Computed values

[r2SCAN] B2 MnNi [Pm3̄m]: density of states within about 0.4 eV of the Fermi energy = 0.492 states/eV per atom, near-E_F spin polarization = -37.12 %, max. atomic spin moment m_s = 3.855 μB
[r2SCAN+SOC] Ti3TaIn2C2 [P3m1]: density of states within about 0.4 eV of the Fermi energy = 0.347 states/eV per atom
[PBEsol] Rh₇Ru [Fm3̄m], neutral Ru antisite on the Rh site (Ru_Rh) (next to 12 Rh), 32-atom cell: density of states within about 0.4 eV of the Fermi energy = 1.253 states/eV per atom
[vdW-DF2] CuSc₂Y [Cmcm], neutral Cu antisite on the Sc site (Cu_Sc), 32-atom cell: density of states within about 0.4 eV of the Fermi energy = 1.221 states/eV per atom
[LDA] CoRu [P3m1]: density of states within about 0.4 eV of the Fermi energy = 1.221 states/eV per atom, near-E_F spin polarization = -4.47 %, max. atomic spin moment m_s = 1.342 μB
[HSE06] CrGeO₄ [I4₁md]: density of states within about 0.4 eV of the Fermi energy = 0.001 states/eV per atom, max. atomic spin moment m_s = 1.880 μB
[HSE06] Al₂Co₂Si [P3̄m1], In incorporated on the Al sublattice (In_Al), 1 in 12: density of states within about 0.4 eV of the Fermi energy = 0.431 states/eV per atom
[optB88-vdW] Ti2Sn3SSe9 [P1]: density of states within about 0.4 eV of the Fermi energy = 0.404 states/eV per atom
[HSE06] MoTa₈ [I4/mmm], neutral H interstitial defect (Hᵢ), 27-atom cell: density of states within about 0.4 eV of the Fermi energy = 0.953 states/eV per atom
[AM05] AlGa₂Ir₃ [P4/mmm], Si incorporated on the Ga sublattice (Si_Ga), 1 in 8 (remark: doubtful: the average over energy may be far from the value at the Fermi level itself, and can even change the other way): density of states within about 0.4 eV of the Fermi energy = 0.281 states/eV per atom
[r2SCAN+SOC] Au₅Ta [P4/mmm], neutral Au vacancy (V_Au) (site 2 of 3), 24-atom cell: density of states within about 0.4 eV of the Fermi energy = 0.457 states/eV per atom
[OFR2] PdRh₅Se₈ [F222]: density of states within about 0.4 eV of the Fermi energy = 0.535 states/eV per atom
[HSE06] Ba2AgAuSb2 [P-6m2]: density of states within about 0.4 eV of the Fermi energy = 0.040 states/eV per atom
[optB88-vdW] YMg₅ [R32], neutral Mg vacancy (V_Mg) (next to 10 Mg and 2 Y), 24-atom cell: density of states within about 0.4 eV of the Fermi energy = 0.652 states/eV per atom
[LDA] fcc nickel, substitutional vanadium, 1 in 27 (remark: doubtful): density of states within about 0.4 eV of the Fermi energy = 1.549 states/eV per atom, total spin magnetic moment of the cell = 11.87 μB
[r2SCAN] L21 GaCo₂Fe, Sb incorporated on the Co sublattice (Sb_Co), 1 in 16: density of states within about 0.4 eV of the Fermi energy = 0.369 states/eV per atom, near-E_F spin polarization = -12.13 %, total spin magnetic moment of the cell = 42.85 μB, max. atomic spin moment m_s = 3.054 μB